DFT results

Ca₂Y₄AlGaO₂ [I4/mmm, No. 139]; DFT-PBEsol; polycrystalline longitudinal sound velocity: 5.863 km/s; transverse sound velocity v_t of the polycrystalline aggregate: 3.557 km/s; Debye temperature (elastic): 428.0 K